r2SCAN meta-GGA run on wurtzite AlN co-doped with Mg (16.7% of cation sites) and Hf (16.7% of cation sites), (0001) growth plane, +2% biaxial strain, disorder represented by a single quasi-random Al₃₂Mg₈Hf₈N₄₈ supercell (remark: not checked against measurements) finished: static permittivity perpendicular to c (at fixed strain) = 9.23, static permittivity along c (at fixed strain) = 13.32
r2SCAN+rVV10 run on wurtzite AlN doped with 4.17% B on the cation sites, (0001) growth plane, 0% biaxial strain, disorder represented by a single quasi-random Al₄₆B₂N₄₈ supercell (remark: not checked against measurements) finished: static permittivity perpendicular to c (at fixed strain) = 7.99, static permittivity along c (at fixed strain) = 9.32
DFT-LDA run on wurtzite Zn0.67Mg0.33O with Al on 12.5% of the cation sites and compensating vacancies on 6.25% of the cation sites, stress-free, one quasi-random Zn23Mg16Al6O48 cell (remark: not checked against measurements) finished: static permittivity perpendicular to c (at fixed strain) = 7.28, static permittivity along c (at fixed strain) = 8.90
r2SCAN meta-GGA run on wurtzite ZnO:Ti with 2.08% cation-site substitution and 2.08% of cation sites vacant for charge compensation, zero pressure, one Zn₄₆TiO₄₈ SQS (remark: not checked against measurements) finished: static permittivity perpendicular to c (at fixed strain) = 9.00, static permittivity along c (at fixed strain) = 10.08